DFT results

At the rev-vdW-DF2 level, SiH3SiH2 adsorbed on Si-terminated NbSi2(10-12) precovered with 7.8 CH3 per nm² (1.53 nm² cell) (remark: the surface itself rearranges; the layer rearranges into a higher form than its reference, and a lower one may exist; may include a further rebuilding of the surface) shows a shortest Si–Nb bond length between adsorbate and surface of 2.62 Å, a nearest-neighbor distance from adsorbate Si to surface Si of 2.69 Å, a shortest H–Nb bond length between adsorbate and surface of 1.89 Å, a length of the longest Si-H bond within the adsorbed species of 1.70 Å and a silicon–silicon bond length in the adsorbate of 2.40 Å.